With r2SCAN meta-GGA, we obtain for Ta2WCo5 in Pmmm a density of states within about 0.2 eV of the Fermi level of 0.864 states/eV per atom.
With r2SCAN meta-GGA, we obtain for PdCoNiAuIn6 in Pm (+3% biaxial strain in the (001) plane) a lattice constant a of 5.660 Å, a lattice constant b of 4.638 Å, a lattice constant c of 7.614 Å, a density of 9.222 g/cm³, a mean distance to the nearest neighbour of 2.722 Å and a shortest distance from In to its first shell of neighbours of 2.673 Å.